1. Ca5As4P4 in No. 12, (131) surface, terminated by P over As, from the bulk band edges: r²SCAN IP 4.44 eV
2. wurtzite gallium(III) nitride in No. 186, argon in an interstitial position (Ar(i)): r²SCAN with HSE06 band edges number of unpaired spins in charge state +2 0.00, number of unpaired spins in charge state +1 1, number of unpaired spins in charge state 0 0.00
3. SbOSe in No. 5: HSE calculated monolayer bandgap E_g 2.47 eV
4. AgIn3P2Te2 in P-4m2, Mg on In's site, site 1d at 0 0 0.5: HSE (0/−1) CTL above the VBM 0.05 eV, (0/−1) CTL below the CBM 0.68 eV
5. monoclinic ZrO2 in P21/c, Al on Zr's site next to Mg on Zr's site: HSE (remark: the host may rearrange around Al_Zr–Mg_Zr(+1); the host may rearrange around Al_Zr–Mg_Zr(0)) (+1/0) CTL above the VBM 0.54 eV, (+1/0) CTL below the CBM 4.67 eV
6. Zn2TaN3 in Cmc21, interstitial Ta: r²SCAN with HSE06 band edges (remark: further charges may be stable) (+2/+1) CTL above the VBM 2.51 eV, (+2/+1) CTL below the CBM 0.98 eV
7. Li2HPO3·H2O in No. 14, oxygen monovacancy (VO): HSE (+2/0) CTL above the VBM 2.81 eV, (+2/0) CTL below the CBM 5.11 eV, (0/−2) CTL above the VBM 5.98 eV, (0/−2) CTL below the CBM 1.93 eV
8. NASICON NaSn2P3O12 in No. 167, interstitial sodium (Na(i)): r²SCAN with HSE06 band edges number of unpaired spins in charge state +1 0.00, number of unpaired spins in charge state 0 1
9. YPd3S4 in Pm-3n, (110) surface, ending in Pd over YS2: r²SCAN vacuum work function 4.12 eV
10. shandite Pb2Ni3S2, (10-11) surface, terminated by half a layer of NiPb over S: r²SCAN E_surf 0.82 J m⁻²
11. CuAu-type In0.5Ga0.5As, complex formed by tellurium replacing arsenic and a gallium monovacancy (TeAs–VGa), an ordered alloy: HSE (−1/−2) CTL above the VBM 0.34 eV, (−1/−2) CTL below the CBM 0.29 eV
12. BaCr2As2 in I4/mmm, As and Cr on each other's sites, charge: 0: r²SCAN total energy change on exchanging the positions of two nearby atoms 4.01 eV
13. Ca2Sb2S5 in No. 14, interstitial antimony (Sb(i)): HSE (remark: further charges may be stable) (+3/+2) CTL above the VBM 0.28 eV, (+3/+2) CTL below the CBM 1.86 eV, (+2/+1) CTL above the VBM 1.18 eV, (+2/+1) CTL below the CBM 0.96 eV, (+1/0) CTL above the VBM 1.57 eV, (+1/0) CTL below the CBM 0.57 eV
14. orthorhombic lead monoxide, thallium replacing lead (TlPb): HSE (+1/−1) CTL above the VBM 0.99 eV, (+1/−1) CTL below the CBM 1.97 eV
15. Ba2Sc2B4O11 in No. 15, zirconium replacing scandium (ZrSc), site 4c at 0.25 0.25 0: r²SCAN with HSE06 band edges (remark: further charges may be stable) zero-phonon line (ZPL) for hole capture at q = 0 4.40 eV, Franck-Condon shift d_FC for capture of a hole by a center of charge 0 1.00 eV, ⟨ħω⟩ (h⁺ capture, initial q = 0) 90 meV, lower-bound Huang-Rhys factor for capture of a hole by the defect with charge 0 11.1, classical nonradiative hole-trapping barrier (defect charge 0 before capture) 2.89 eV, vertical emission energy for radiative hole capture by the 0 state 3.40 eV
16. CdHg2MgTe4 in No. 121, (110) surface, terminated by Hg2Te2 over MgCdTe2, from the bulk band edges: HSE IP 5.74 eV